hexagonal F₄Ge₂MoSe₂ [P6̄m2] by rev-vdW-DF2 → formation energy -1.47 eV/atom
triclinic I₃P₁₂Y [P1̄] by r2SCAN+rVV10 → density 3.44 g/cm³, cohesive energy 3.58 eV/atom
monoclinic Au₂BiP₂ [C2/m] by HSE → calculated band gap 0.12 eV
monoclinic Cu₂Te₃Ti [C2/m] by r2SCAN+rVV10 → formation energy -0.48 eV/atom
tetragonal Cs₂I₆Pt [I4/mmm] by r2SCAN+rVV10 → formation energy -0.92 eV/atom
orthorhombic BHO₂ [Pna2₁] by r2SCAN+rVV10 → formation energy -1.99 eV/atom; vs experimental value: BHO2 (phase not stated): formation enthalpy = -794.25 kJ/mol (298.15 K)
chalcopyrite In₀.₅Ga₀.₅P, gap: HSE06, wavelength: 1550, thickness: 500 by PBE with spin-orbit coupling, by independent particles and with the shift to HSE06's gap, at 1550 nm → refractive index at 1550 nm, if that lies below the direct gap with spin-orbit coupling 3.11, birefringence at 1550 nm, if that lies below the direct gap with spin-orbit coupling 0.021
OsTe2 [Pnnm] by r²SCAN → formation energy -0.15 eV/atom
CsK2CuSi4 [Ama2] by r²SCAN → volume 30.5 Å³/atom
orthorhombic BiLiSe₃Sr [Imm2] by r2SCAN+rVV10 → density 5.64 g/cm³, energy above competing phases 44 meV/atom, cohesive energy 3.67 eV/atom
monoclinic BiNaO₂ [C2/c] by r2SCAN+rVV10 → change of the mean refractive index with pressure 27.45 10⁻³ per GPa, largest stress-optic coefficient 30.1 per TPa, largest acousto-optic figure of merit for longitudinal sound 64.27 10⁻¹⁵ s³/kg, largest Brillouin figure n⁷p²/ρv 1522.2 10⁻⁹ m² s/kg
tetragonal Al₂Se₄Zn [I4̄], temperature: 300, bands: hse06, carriers: holes, doping: 19 by r2SCAN's bands fitted to HSE06's (with spin-orbit coupling) → band gap of the bands used, in HSE06 with spin-orbit coupling 3.17 eV
orthorhombic Cl₆HfTe₆ [Pbcm] by r2SCAN+rVV10 → lowest optical vibration 27 cm⁻¹, highest vibration at Γ, with the longitudinal shift 330 cm⁻¹
orthorhombic F₇GeHgRb [Cmcm] by r²SCAN → static dielectric constant 6.0
monoclinic N₂Sn₂Sr₃ [P2₁/m] by r²SCAN → volume 25.1 Å³/atom
hexagonal ordered K₀.₅Li₀.₅O [P6₃/mmc] by r2SCAN+rVV10 → net magnetic moment 0.00 μB/atom